{"compound": "NaAl₅Ge", "space_group": "P4/nmm", "system": "compare: mixture", "method": "BEEF-vdW against the same mixture", "formation energy from competing phases (BEEF-vdW) [meV/atom]": 31}
{"compound": "Ba₄PtBiP", "space_group": "P4/mmm", "system": "compare: mixture", "method": "BEEF-vdW against the same mixture", "formation energy from competing phases (BEEF-vdW) [meV/atom]": 54}